First-principles data

Calculations on the V_O–Ca_Al center in α-Al2O3 (charge +2, spin 1/2, about C1 symmetry, nucleus: Ca with 8 O at 2.10 to 2.79 Å, part of the defect, 2.78 Å from the atom with the most spin) with PBEsol on HSE06 geometries (remark: the isotropic part lacks core polarization) yield an A_iso(⁴³Ca) of 1.64 MHz and an anisotropic ⁴³Ca hyperfine constant b (A∥ = a + 2b) of -0.15 MHz.